First-principles data

Task: estimate the MACE-MPA-0 (machine-learned potential) result for the (0001) surface of MoZn3 (space group P63/mmc) (6.6 Å film).
Answer: surface energy per unit area 1.33 J m-2

Q: What does PBEsol give for rhombohedral NOTi6 (space group R-3, no. 148)?
A: The near-Fermi-level density of states (DOS, window half-width ≈ 0.4 eV) is 0.731 states/eV per atom.

Q: What does HSE06 give for the (110) surface of CaY2Au3 (space group P4/mmm) (10.1 Å film)?
A: The near-Fermi-level density of states (DOS, window half-width ≈ 0.2 eV) is 0.604 states/eV per atom.

Q: What does HSE06 give for rhombohedral As3Cd4Na(11-20) surface (space group R-3m, no. 166) (11.1 Å film)?
A: The computed band gap is 0.25 eV.

Q: What does OFR2 give for BaIrRh2In4 (space group R-3m) (remark: doubtful: it includes the strain energy of another functional's geometry)?
A: The heat of formation is -0.37 eV atom⁻¹.

Q: What does PBEsol give for orthorhombic Pt3Si(100) surface (5.5 Å film)?
A: The surface energy per unit area is 1.96 J m-2.

Q: What does PBEsol give for orthorhombic FeGeTa(010) surface (space group Pnma, no. 62) (5.7 Å film)?
A: The mean nearest-neighbour distance is 2.421 angstrom, the film thickness t from the outermost nuclear positions is 4.360 angstrom and the shortest interatomic distance is 2.366 angstrom.

Q: What does r2SCAN give for tetragonal Fe5Ti4V(110) surface (space group P4/mmm, no. 123) (8.2 Å film) (remark: doubtful)?
A: The mean nearest-neighbour distance is 2.530 angstrom, the film thickness t from the outermost nuclear positions is 6.452 angstrom and the shortest interatomic distance is 2.468 angstrom.

Q: What does r2SCAN give for cubic La3Sb(111) surface (space group Pm-3m, no. 221) (8.5 Å film)?
A: The surface energy per unit area is 0.77 J m-2.

Q: What does r2SCAN+D3(BJ) give for a Li dopant on a Hg site in orthorhombic Cd2Hg2S5Zn (space group F222, no. 22) (1 in 6)?
A: The substitution energy is -1.02 eV.

Q: What does HISS give for tetragonal Ag5O4PSe (space group P4/nmm, no. 129)?
A: The computed largest energy gap near the Fermi level is 1.851 eV and the computed energy gap between occupied and unoccupied states is 1.851 eV.

Task: estimate the r2SCAN result for a Sn dopant on a Ta site in tetragonal RhTa (space group P4/nmm, no. 129) (1 in 16).
Answer: near-Fermi-level density of states (DOS, window half-width ≈ 0.4 eV) 0.817 states/eV per atom

Task: estimate the r2SCAN+SOC result for monoclinic Nb7ReRh8 (space group C2/m, no. 12) (far pair).
Answer: near-Fermi-level density of states (DOS, window half-width ≈ 0.4 eV) 0.727 states/eV per atom

Q: What does PBEsol give for a neutral Ag-on-Se antisite in AgGaSe2 (space group P-4m2) (32-atom cell, from the pure elements)?
A: The formation energy E_f is 2.52 eV.

Task: estimate the PBEsol result for InCuSnS3 (space group Ama2).
Answer: heat of formation -0.41 eV atom⁻¹

Q: What does HSE06+D3(BJ) give for a neutral Li interstitial defect in trigonal Pt3S3SeTe2 (space group P3m1, no. 156) (36-atom cell, from the pure elements) (remark: doubtful: it includes the strain energy of another functional's geometry)?
A: The formation energy E_f is -1.27 eV.

Task: estimate the MACE-MPA-0 (machine-learned potential) result for orthorhombic Ba3Bi4O10Sr (space group Pmc2_1, no. 26).
Answer: mean atomic volume 22.5 Å³/atom

Q: What does HSE06 give for orthorhombic Fe2HfSi2 (space group Pbcm, no. 57)?
A: The magnetic moment per atom is 0.61 μ_B/atom.

Q: What does PBEsol give for Zn substituting for Cu in TiCu2Ga (space group Fm-3m) (1 in 16)?
A: The substitution energy is 0.47 eV.

Task: estimate the PBEsol+D3 result for a nanosheet of triclinic HHgI (space group P1, no. 1) (1 layer) (remark: doubtful: it includes the strain energy of another functional's geometry).
Answer: heat of formation -0.25 eV atom⁻¹

Q: What does r2SCAN give for a neutral O-site vacancy (next to 1 Hf and 1 Zr) in tetragonal Hf3O8Zr (space group I-42m, no. 121) (24-atom cell)?
A: The computed largest energy gap near the Fermi level is 2.832 eV and the computed energy gap between occupied and unoccupied states is 1.435 eV.

Q: What does HSE06+D3 give for a sheet of Mg2Al2S2Se3 (space group P-3m1) (2 layers)?
A: The cleaving energy is 0.20 J m-2.

Task: estimate the r2SCAN+D3(BJ) result for a neutral Hf vacancy (next to 6 Se) in Hf3Se4Te2 (space group C2/m) (27-atom cell, from the pure elements).
Answer: formation energy E_f 6.87 eV

Q: What does r2SCAN+D3(BJ)-ATM give for the (001) surface of IrSbAs (space group P21/c) (8.8 Å film)?
A: The vacuum work function is 4.78 eV.